Simulation summary

We ran r²SCAN + T-matrix and Boltzmann transport on Er at the Ga position in cubic GaSb (charge q = 0, off-site relaxation of Er, quasi-interstitial beside the vacant site) (remark: this method missed its lab check) and found that its defect concentration nd that lowers κL by 10% at 300 K is 1.2e+18 per cm³ and its defect concentration nd that lowers κL by 50% at 300 K is 2.4e+19 per cm³.
When K on Ga's site in beta-Ga2O3 (C2/m) (octahedral Ga site, charge -2, no free-carrier scattering, averaged over directions) is calculated with r²SCAN + T-matrix and Boltzmann transport (remark: this method missed its lab check on dopants that give free carriers; the defect's scattering is probably a little low), the defect concentration nd that lowers κL by 10% at 300 K is 3.1e+19 per cm³ and the defect concentration nd that lowers κL by 50% at 300 K is 5.1e+20 per cm³.
When Ru at the In position in bixbyite In2O3 (Ia-3) (In(S6) site, +2 charge state, 3 unpaired electrons, without free-carrier scattering) is calculated with HSE06 (partly with r²SCAN force constants) + T-matrix and Boltzmann transport (remark: the same calculation in r2SCAN missed its lab check on dopants that give free carriers; the defect's scattering is probably a little low; leaves out scattering by the defect's spin or reorientation; the change in the bonds probably reaches beyond the atoms calculated), the defect concentration nd that lowers κL by 10% at 300 K is 1.4e+20 per cm³.
When Ni at the Si position in 4H-SiC (4H phase, h site of the Si sublattice, -2 charge state, spin moment 2 μB, excluding scattering by free carriers, isotropic average) is calculated with r²SCAN + T-matrix and Boltzmann transport (remark: this method missed its lab check on dopants that give free carriers; the defect's scattering is probably a little low; leaves out scattering by the defect's spin or reorientation), the defect concentration nd that lowers κL by 10% at 300 K is 2.2e+18 per cm³ and the defect concentration nd that lowers κL by 50% at 300 K is 5.3e+19 per cm³.
When Cu on Ga's site in wurtzite GaN (P63mc) (neutral, 2 unpaired electrons, averaged over directions) is calculated with HSE06 (partly with r²SCAN force constants) + T-matrix and Boltzmann transport (remark: the same calculation in r2SCAN missed its lab check; leaves out scattering by the defect's spin or reorientation; rough, as its electronic state depends on the k-points), the defect concentration nd that lowers κL by 10% at 300 K is 6.4e+18 per cm³ and the defect concentration nd that lowers κL by 50% at 300 K is 7.9e+19 per cm³.